DFT results

When a 3-atom Pd cluster on θ-TaN(0001), with a full layer of NH in the places of the next N (lowest form found, unreacted with the surface) is calculated with RPBE (remark: the same calculation in r2SCAN+rVV10 missed its lab check; this method wrongly makes the bulk metal magnetic; a cluster changed between flat and heaped in this method; an idealized termination; the flat form isn't level), the energy per metal atom referenced to the bulk phase of the metal is 1.85 eV.